Simulation summary

Task: estimate the r2SCAN meta-GGA result for the Σ11 (77-1)/(-5-57)[1-10] asymmetric tilt grain boundary in fcc Ir.
Answer: minimum Ir–Ir separation 2.45 Å